Calculated properties

compound & space group & case & functional & result \\
\hline
InN (indium nitride) & - & K$_{i}$ & DFT-HSE06 & closest potassium–nitrogen distance, charge state +1 2.38 Å \\
Al7BN8 & Cm & K on Al's site, an ordered alloy, on the 4b site with 4 N neighbours at a mean 1.90 Å & DD-RSH-CAM & closest potassium–nitrogen distance, charge state -2 2.34 Å; off-center displacement of K (charge state -2) 0.30 Å \\